Calculated properties

## Re diffusion along the Σ11 (113)[1-10] symmetric tilt grain boundary in fcc Ir
PBEsol results
remark: the same calculation in r2SCAN missed its lab check; not relaxed in its magnetic state
activation energy in the easiest direction minus the bulk's: -2.14 eV
activation energy in the easiest direction minus the bulk's, plus the segregation energy: -2.19 eV

## reaction MoCp2Cl2* → Mo(cyclo[CCHCHCHCH])CpCl2* + H* on Mo(110) precovered with 11.4 H per nm², slab cell with a surface area of 1.75 nm²
harmonic transition-state theory on rev-vdW-DF2 results
remark: this method missed its lab check on clean surfaces' barriers; an adsorbed state may be short-lived; may be too fast, as any rise to the separated fragments isn't counted
log10 of the forward rate constant in s⁻¹ (200 °C): 4.1
log10 of the forward rate constant in s⁻¹ (300 °C): 5.7
log10 of the forward rate constant in s⁻¹ (400 °C): 6.8

## bare C54-TiSi2(001), surface Ti atom (bonded to 7 Si, and to F of the adsorbate; 0.1 Å above the adsorbate-free surface's top heavy atom) beside reacted SF4 (split into S (on Si and Ti), 3 × F (on Ti) and F (on Si and Ti)), coverage 0.64 per nm²
r²SCAN ΔSCF on r²SCAN+rVV10 geometries results
remark: its lab check passed, but had no case like this; the thin slab distorts; the surface is metastable, as it has a lower form; other products may be lower
core-level Ti 2p3/2 binding-energy shift (relative to the substrate's own line): 1.15 eV
initial-state part of the Ti 2p3/2 shift (relative to the substrate's own line): 1.36 eV
final-state (screening) part of the Ti 2p3/2 shift (relative to the substrate's own line): -0.21 eV

## CH3CH(CH3)NH2/CoSi2(110) with mixed Co/Si termination
r²SCAN+rVV10//rev-vdW-DF2 results
remark: the same calculation in rev-vdW-DF2 missed its lab check
adsorption energy (negative if bound): -1.41 eV
formation energy (against CH4(g), NH3(g) and H2(g)): 0.93 eV